Calculated properties

DFT (r2SCAN) predicts that a (001)-oriented surface of Ti-Rh compound TiRh (space group P4/mmm, No. 123) (outermost layer a half-occupied layer of Ti, subsurface Rh) has a mean in-plane tensile surface stress of 2.0 N/m.

r2SCAN+rVV10 with HSE06 band edges predicts that the point defect Bi_In in BiIn₃S₄ (bismuth indium sulfide) (space group Cc, No. 9) (lattice site 4a (0.03 0.39 0.78), growth environment most favourable for its incorporation) (remark: further charges may be stable; From another starting structure this defect rearranged the whole cell, so a lower form exists, its energies are upper limits, and its levels may be wrong) has a formation energy for EF in the middle of the band gap of 0.29 eV.

r2SCAN with HSE06 band edges predicts that Li on Mg's site in Mg2GeO4 (space group Pnma) (site 4a at 0 0 0) (remark: further charges may be stable) has a FWHM at 300 K of the luminescence from electron capture by a centre of charge 0 of 0.72 eV.

r2SCAN+rVV10 with HSE06 band edges predicts that the point defect Al_Si in Ba1 Ge1 S4 Si1 (space group P2₁/m, No. 11) has a trap level Et − Ev (0/−1) of 0.91 eV and a trap depth Ec − Et (0/−1) of 2.49 eV.

DFT (r2SCAN) predicts that a (110)-oriented surface of Y-Au-Al compound Y₄AuAl₁₂ (space group Im3̄m, No. 229) (outermost layer a half-occupied layer of Al, subsurface Y₂AuAl₂) has a workfunction of 4.0 eV.

r2SCAN+rVV10 gives In2 S4 Te1 (110) (space group I4/m, No. 87) (outermost layer a half-occupied layer of Te, subsurface S) a mean in-plane tensile surface stress of 0.0 N/m.

hybrid DFT (HSE06) predicts that a (112)-oriented surface of Ti₂Pt₂AlSb (titanium platinum aluminum antimonide) (space group I4̄2d, No. 122) (outermost layer 2 Ti, subsurface Pt, from the bulk band edges) has a CBM depth below vacuum of 2.7 eV.

r2SCAN+rVV10 with HSE06 band edges predicts that the point defect Hᵢ in Ge1 Sb2 Te4 (space group R3m, No. 160) (growth conditions most conducive to defect formation) (remark: further charges may be stable) has an E_f(q = +1, EF = E_VBM) of 1.67 eV and an E_f(q = -1, EF = E_VBM) of 1.77 eV.

DFT (r2SCAN) gives the (110) surface of cubic ReO3 (space group Pm-3m) (ending in half a plane of O over ReO) a mean in-plane tensile surface stress of -2.7 N/m.

r2SCAN+U gives the (10-11) surface of rhombohedral LaFeO3 (space group R-3c) (ending in half a plane of LaO over O) an occupied surface-state energy relative to the VBM of 0.13 eV and a mean in-plane tensile surface stress of 0.3 N/m.

DFT (r2SCAN) predicts that a (001)-oriented surface of Rh-Cu-Ga compound RhCuGa₂ (space group Cmme, No. 67) (outermost layer a half-occupied layer of Ga, subsurface Rh) has a mean in-plane tensile surface stress of 1.6 N/m.

DFT (r2SCAN) predicts that the dilute point defect O_C in Cr₂GaC (chromium gallium carbide) (space group P6₃/mmc, No. 194) has a heat of solution ΔH_sol at the solubility limit of 1.61 eV and a ΔV on adding the solute of 0.9 Å³ per solute atom.